RPBE gives an adsorbed Ti atom on Si/Ti-terminated TiSi(001) (FeB type) (bulk-terminated, minimum-surface-energy termination) (remark: the same calculation in r2SCAN missed its lab check on pure metals' adatoms; its lowest form is Ti on Si's site plus Si adatom; a lower path may exist; uses lower magnetic states in which it wasn't relaxed; this ideal face wouldn't be stable in equilibrium) a migration energy barrier transverse to [010] of 2.27 eV, a diffusion activation energy Q = E_f + Em across [010], stoichiometric crystal at 300 °C of 3.71 eV and a migration energy barrier Em across [010] with respect to the path's lowest metastable configuration of 2.01 eV.